Simulation summary

monoclinic LiYO₂ was studied in vdW-DF-cx (remark: doubtful), where its hole effective mass mh* harmonically averaged over directions equals 1.451 m_0.